Ru monomer on Mo(110) with a quarter of the first-layer atoms replaced by Ga by r²SCAN+rVV10 (remark: the added element's arrangement is assumed) => nearest-neighbor Mo distance at the lowest-energy site 2.37 angstrom, had at the global-minimum site (zero at the clean surface's outermost atom) 1.46 angstrom, q_Bader at the most stable adsorption site -0.60 e, size of the adatom's Hirshfeld spin moment at its lowest-energy binding site 0.00 Bohr magnetons